Compound & Symmetry & System & Theory & Remark & Substitution energy [eV] \\
\hline
Ag2ZnSnS4 & I-42m, no. 121 & Cd_Ag, 1 out of 8 & HSE06 hybrid DFT & doubtful: it includes the strain energy of another functional's geometry & 0.14 \\
MgB4 & Pnma & Pb substituting for B (4-fold site), 1 in 32 & r2SCAN meta-GGA & - & 6.37 \\
Ba2Au4ZnGa3 & C222, no. 21 & Al_Ga (4-fold site), 1 out of 9 & PET-MAD-S 1.6 (machine-learned potential) & - & -0.01 \\
CaY2HfAs4 & P2/m, no. 10 & Sc_Hf, 1 out of 4 & r2SCAN meta-GGA & - & -0.40 \\
TaMoSiC3 & P3m1, no. 156 & B_C (next to 3 Mo and 1 Ta), 1 out of 12 & HSE06 hybrid DFT & - & 0.40 \\
TiAu2 & I4/mmm, no. 139 & Sr_Ti, 1 out of 9 & r2SCAN meta-GGA & doubtful: it includes the strain energy of another functional's geometry & 1.08 \\
TaCoSi & Pnma, no. 62 & Hf_Ta, 1 out of 8 & DFT-LDA & doubtful: it includes the strain energy of another functional's geometry & -0.39 \\
TiNb2Mo5 & I4/mmm, no. 139 & Ta_Ti, 1 out of 4 & DFT (PBEsol) & - & -0.13 \\
In6GaN7 & R-3, no. 148 & Ti_In, 1 out of 12 & optB88-vdW & doubtful: it includes the strain energy of another functional's geometry & -3.11 \\
Ag2ZnGeSe4 & I-4 & Cl substituting for Se, 1 in 16 & AM05 & doubtful: it includes the strain energy of another functional's geometry & 0.11 \\
ordered In1.5Ga0.5O3 & R-3, no. 148 & Mg_Ga (site 1 of 2), 1 out of 4 & HSE06 hybrid DFT & doubtful: it includes the strain energy of another functional's geometry & 1.32 \\
WCo5 & P-62m & Ta substituting for W, 1 in 6 & DFT (PBEsol) & - & -0.44 \\
L12 CrPd3 & - & W_Cr, 1 out of 8 & DFT (PBEsol) & - & -0.27 \\
ZnGa2Se4 & P-42m, no. 111 & Bi_Se, 1 out of 16 & HSE06 hybrid DFT & - & 2.29 \\
D03 Cu3Al & - & Ti_Al, 1 out of 8 & AM05 & doubtful: it includes the strain energy of another functional's geometry & 1.03 \\
Cu3NbS2Te2 & Cmm2, no. 35 & Cl_Te, 1 out of 8 & HSE06 hybrid DFT & doubtful: it includes the strain energy of another functional's geometry & 0.32 \\
Co3ZnGa2 & P4/mmm, no. 123 & Fe_Co (next to 8 Ga), 1 out of 12 & SevenNet-0 (machine-learned potential) & - & 0.37 \\
SrAl12 & C2/m, no. 12 & Zn_Al (site 3 of 3), 1 out of 24 & DFT (PBEsol) & - & -0.03 \\
Ba2ScAgO4 & P4/mmm & Cd substituting for Sc, 1 in 4 & SevenNet-0+D3(BJ) (machine-learned potential) & - & 7.76 \\
VMnIr2 & P4/mmm, no. 123 & Ni_Ir, 1 out of 16 & r2SCAN+rVV10 & doubtful: it includes the strain energy of another functional's geometry & 0.56 \\
kesterite-type Cu2ZnSnS4 & - & C_S, 1 out of 16 & DFT (PBEsol) & - & 4.13 \\
K2Mo3As3 & P-6m2, no. 187 & Ta_Mo (site 2 of 2), 1 out of 12 & r2SCAN meta-GGA & - & -0.08 \\
Sc5IrZn4 & P4/mmm, no. 123 & Lu_Sc (site 1 of 3), 1 out of 20 & optPBE-vdW & doubtful: it includes the strain energy of another functional's geometry & 0.15 \\
N-phase NaNbO3 & - & Cd_Na, 1 out of 8 & r2SCAN meta-GGA & doubtful & 2.73 \\
ordered In0.75Ga0.25As0.625Sb0.375 & Pm, no. 6 & Sn_As (site 3 of 5), 1 out of 10 & r2SCAN meta-GGA & - & 1.11 \\
Eu2OI2 & Ibam, no. 72 & N_O, 1 out of 6 & DFT (PBEsol) & - & 3.39 \\
Mg2SiO4 & P-3m1, no. 164 & In_Si, 1 out of 6 & r2SCAN meta-GGA & - & 7.74 \\
Ge3Zr2TiO9 & P3, no. 143 & Ga_Ge (site 2 of 3), 1 out of 9 & HSE06 hybrid DFT & - & 0.48 \\
LuAgTe2 & P-3m1, no. 164 & Se_Te, 1 out of 18 & DFT (PBEsol) & - & -0.57 \\
VW4CN4 & P3m1, no. 156 & F_N (site 4 of 4), 1 out of 16 & PET-MAD-S 1.6 (machine-learned potential) & - & 1.08 \\
MoPt6Ni5 & Cmmm, no. 65 & Fe_Pt (next to 2 Mo, 6 Ni and 4 Pt), 1 out of 18 & r2SCAN meta-GGA & doubtful & 0.01 \\
In5NAs4 & I-4, no. 82 & Cd_In (next to 4 As), 1 out of 20 & PET-MAD-S 1.6 (machine-learned potential) & - & 0.76 \\